First-principles data

Calculations on VO2 [Pmc21] (+1.5% biaxial strain in the (001) plane) with revTPSS (remark: not the ground state) yield a magnetization M of 0.0 μB per atom.

Calculations on Li2NiW2O8 [#2] (-0.5% biaxial strain in the (010) plane) with DFT-PBEsol yield a magnetization M of 0.2 μB per atom.

With DFT-PBEsol, we obtain for Co5Pt2SiGe3 [#187] (at 6 GPa) a magnetization M of 0.3 μB per atom.

With DFT-PBE, we obtain for RuCo2 [#225] a magnetization M of 0.8 μB per atom.

With PBE+U, we obtain for TiFe3O6 [#146] a magnetization M of 0.4 μB per atom.

Calculations on MnSnO3 [R3c] with DFT (LDA) (remark: not the ground state) yield a magnetization M of 1.0 μB per atom.

With DFT-PBE, we obtain for α-NaVO2 (+1.5% biaxial strain in the (001) plane) (remark: not the ground state) a magnetization M of 0.5 μB per atom.

With DFT-PBEsol, we obtain for HfWCTi [R3m] a magnetization M of 0.1 μB per atom.